Simulation summary

AlN, scandium–nitrogen complex (Sc_Al–N_i), charge state -1 by r²SCAN → Bader charge of Al (mean over 2 atoms 2.9 Å from the defect's centre) 2.40 e, Bader charge of N (mean over 2 atoms 3.1 Å from the defect's centre) -2.38 e, Bader charge of N (one atom 3.5 Å from the defect's centre) -2.39 e, Bader charge of Al (one atom 3.6 Å from the defect's centre) 2.40 e, Bader charge of Al (one atom 3.8 Å from the defect's centre) 2.40 e, Bader charge of N (mean over 2 atoms 3.9 Å from the defect's centre) -2.40 e